1. layered hexagonal (held flat) GaN with B on 8.33% of the cation sites, clamped to the wurtzite phase's (0001) plane at -3% biaxial strain, one quasi-random Ga44B4N48 cell: LDA (remark: not checked against measurements) lattice constant a 3.008 Å, lattice constant c 5.933 Å
2. TiO<sub>2</sub>:Si (rutile, 1 Si_Ti in 8 f.u.), (110) film, -2% biaxial strain, space group C2/m, ideal rutile axes with a ≤ b: PBEsol (remark: not checked against measurements; for one orientation of the dopants) lattice constant a 4.544 Å, lattice constant b 4.544 Å, lattice constant c 2.855 Å, volume per formula unit 29.45 Å³, largest deviation of a cell angle from 90° 2.4 degrees